DFT results

| Formula | Case | Method | Remark | log10(rate/s⁻¹) per free site from the gas at 1 Torr, 400 °C | log10(rate/s⁻¹) per free site from the gas at 1 Torr, 600 °C | log10(rate/s⁻¹) per free site from the gas at 1 Torr, 800 °C | log10(rate/s⁻¹) per free site from the gas at 1 Torr, 1000 °C |
|---|---|---|---|---|---|---|---|
| Si(110) surface with its remaining dangling bonds terminated by H | reaction SiH3CH3(g) → SiH2CH3* + H* (dissociative adsorption) at two top atoms that surface each other across a trough (bare Si and bare Si), 1.25 nm² slab cell | transition-state theory on RPBE//r2SCAN+rVV10 | r2SCAN+rVV10 missed its lab check on barriers | -0.8 | -0.2 | 0.2 | 0.6 |